Mg<sub>2</sub>Pb<sub>2</sub>SSe<sub>3</sub> (P3m1), on the lattice of Mg2Hg2SSe3; PBE0; calculated bandgap energy 1.7 eV